Computed values

tetragonal AgYS$_{2}$ [P-42$_{1}$m, no. 113] was studied in r²SCAN, where its V/N equals 21.9 Å3/atom. orthorhombic Rb$_{2}$OSeCl$_{4}$ [Cmcm, no. 63] was studied in r²SCAN+rVV10, where its V/N equals 27.9 Å3/atom. KZn2(HPO4)(PO4) [P-1, #2] was studied in r²SCAN, where its V/N equals 14.3 Å3/atom. cubic Co$_{2}$Nb$_{4}$C [Fd-3m, no. 227] was studied in r²SCAN, where its V/N equals 14.2 Å3/atom. Within r²SCAN, cubic PaNdBa$_{2}$O$_{6}$ [Fm-3m, no. 225] is found to have a V/N of 18.1 Å3/atom. Within r²SCAN, monoclinic In$_{2}$Pd$_{2}$Sr [C2/m, no. 12] is found to have a V/N of 24.0 Å3/atom. Within r²SCAN+rVV10, N3H [Cc] is found to have a V/N of 11.4 Å3/atom. Within r²SCAN, cubic ZnAgPdMg [F-43m, no. 216] is found to have a V/N of 15.6 Å3/atom. Within r²SCAN, orthorhombic GaRh$_{2}$Zr$_{2}$ [Immm, no. 71] is found to have a V/N of 17.7 Å3/atom. Within r²SCAN, orthorhombic Co$_{3}$K$_{2}$S$_{4}$ [Fddd, no. 70] is found to have a V/N of 20.5 Å3/atom. Within r²SCAN, orthorhombic AgCu$_{7}$ [Cmmm, no. 65] is found to have a V/N of 12.2 Å3/atom. Within r²SCAN, monoclinic Ga$_{2}$In$_{3}$Mg [C2/m, no. 12] is found to have a V/N of 22.9 Å3/atom. orthorhombic PaSrLi$_{2}$Cl$_{8}$ [Cmmm, no. 65] was studied in r²SCAN+rVV10, where its V/N equals 27.0 Å3/atom. Within r²SCAN, trigonal TiUCdO$_{6}$ [P-31c, no. 163] is found to have a V/N of 13.1 Å3/atom. Within r²SCAN+rVV10, tetragonal La$_{2}$Ca$_{2}$Sb$_{2}$N [I4/mmm, no. 139] is found to have a V/N of 26.9 Å3/atom. Within r²SCAN+rVV10, trigonal Bi$_{2}$Pb$_{5}$Se$_{2}$S$_{6}$ [P-3m1, no. 164] is found to have a V/N of 26.8 Å3/atom. Within r²SCAN+U, cubic MoAlF$_{6}$ [Fm-3m, no. 225] is found to have a V/N of 14.3 Å3/atom. Within r²SCAN, tetragonal AlPdIrMn [I-4m2, no. 119] is found to have a V/N of 14.1 Å3/atom. Within r²SCAN+rVV10, monoclinic UAc$_{2}$Na$_{3}$Se$_{6}$ [C2/m, no. 12] is found to have a V/N of 28.9 Å3/atom. Sr4IrSn [C2/c] was studied in r²SCAN, where its V/N equals 35.5 Å3/atom. Within r²SCAN+U, monoclinic Na$_{2}$LiMnCO$_{7}$P [P2$_{1}$/m, no. 11] is found to have a V/N of 11.8 Å3/atom. monoclinic CoFe$_{2}$ [P2$_{1}$/m, no. 11] was studied in r²SCAN, where its V/N equals 11.4 Å3/atom. Within r²SCAN, triclinic PtNi$_{7}$Co$_{4}$ [P-1, no. 2] is found to have a V/N of 11.1 Å3/atom. Within r²SCAN+U+rVV10, monoclinic Fe$_{2}$KI$_{8}$ [C2/m, no. 12] is found to have a V/N of 45.7 Å3/atom.